DFT results

| formula | space group | system | expt. | theory | result |
|---|---|---|---|---|---|
| Nb3Au | Pm-3n | - | Debye temperature = 280 K (A15, calorimetric) | HSE06 | density of states N(E) averaged over approximately EF ± 0.2 eV 1.264 states/eV per atom; VRH Poisson's ratio 0.384; polycrystalline longitudinal sound velocity 4.808 km/s; transverse wave speed cT in a polycrystalline solid 2.089 km/s; ΘD (elastic) 270.1 K |
| InNi4Lu2Si3 | P-4m2 | - | - | SevenNet-l3i5 (machine-learned potential) | lowest zone-center optical phonon frequency (negative if imaginary) 62.28 cm⁻¹ |
| BiMnCa2O6 | C2/m | -0.8% uniaxial strain along [010] | - | r2SCAN | total magnetic moment per atom 0.32 Bohr magnetons per atom |
| Y4P3Bi | Pm-3m | at 2 GPa | - | MS2 | theoretical band gap Eg 0.00 eV |
| Cu4Pt5Rh | P4/mmm | - | - | PBEsol | theoretical band gap Eg 0.00 eV |
| Zn4AgLi3Pd4Ba4 | R3m | - | - | HSE06 | theoretical band gap Eg 0.00 eV |
| MnGe | P6/mmm | spins alternating (0001) planes | - | r2SCAN | cell length a 5.074 Å; c 4.079 Å; crystal density 6.988 g/cm3; average nearest-neighbor distance 2.515 Å |
| wolframite-type NbFeO4 | - | -2% biaxial strain in the (001) plane | - | r2SCAN | harmonic average of the effective mass of holes over crystal directions 1.426 m₀; highest spin magnetic moment among all atomic sites 4.123 Bohr magnetons; strain energy 9.681 meV atom⁻¹; mean in-plane normal stress in the tension-positive convention -7.022 GPa |